Calculations on the (001) Sr₄Sm₄Ga₃AlO₁₆ surface (C2, no. 5) (against: CdTe) with band alignment in G0W0 (on r²SCAN's bands) (remark: 4f levels left out) yield a G0W0 conduction band offset relative to CdTe of 4.97 eV, a G0W0 hole injection barrier from CdTe of -0.46 eV and a G0W0 limiting barrier height from CdTe of -0.46 eV.